Crystal	Space group	Functional	Result	lab value
AgCd2BS4	Pmn21	HSE06	calculated lowest direct bandgap 2.65 eV; calculated energy gap including spin-orbit interaction 2.64 eV	-
Mg3TeO6	R-3	HSE06	calculated lowest direct bandgap 5.47 eV	-
ZrSnO4	Cmmm, No. 65	HSEsol	calculated lowest direct bandgap 4.00 eV; volumetric mass density 6.22 g/cm3; E_hull (compound itself excluded from the hull) 48 meV/atom	-
Cu2HgSiTe3Se	Cm, No. 8	HSE06	calculated lowest direct bandgap 0.82 eV	-
Ba5Sb3O	I4/mcm, No. 140	HSE06	calculated lowest direct bandgap 0.59 eV	-
Ti3Sn7O20	Cmmm, No. 65	HSE06	calculated lowest direct bandgap 3.23 eV	-
pyrite-type ZnSe2	-	HSE06	calculated lowest direct bandgap 1.93 eV; calculated energy gap including spin-orbit interaction 1.65 eV	-
Ca3Nb2O8	R-3m, No. 166	HSE06	calculated lowest direct bandgap 5.79 eV	-
Ba2Cu2ZrSe5	C2/m, No. 12	HSE06	calculated lowest direct bandgap 0.99 eV; volumetric mass density 5.82 g/cm3; E_hull (compound itself excluded from the hull) -5 meV/atom	-
KCuZrTe3	P21/m	HSE06	calculated lowest direct bandgap 0.59 eV	-
ZnMnFe4O8	F-43m, No. 216	HSE06	calculated lowest direct bandgap 1.74 eV	-
BaTi4O9	P4/n, No. 85	HSE06	calculated lowest direct bandgap 4.84 eV; calculated energy gap including spin-orbit interaction 4.82 eV; volumetric mass density 3.59 g/cm3; E_hull (compound itself excluded from the hull) 109 meV/atom	BaTi4O9 (Pmmn): band gap = 3.7 eV, density = 4.6 g/cm³ (pycnometric)
GaSiO3	P-31m, No. 162	r2SCANh	calculated lowest direct bandgap 5.46 eV; volumetric mass density 4.27 g/cm3; E_hull (compound itself excluded from the hull) 56 meV/atom	-
Li8SiO6	P63cm, No. 185	HSE06	calculated lowest direct bandgap 6.46 eV	-
Gd2SiO5	C2/c, No. 15	HSE06	calculated lowest direct bandgap 6.30 eV	Gd2SiO5 (monoclinic, P21/c): band gap = 5.95 eV (single crystal)
K3BrCl2	Immm, No. 71	HSE06	calculated lowest direct bandgap 6.01 eV	-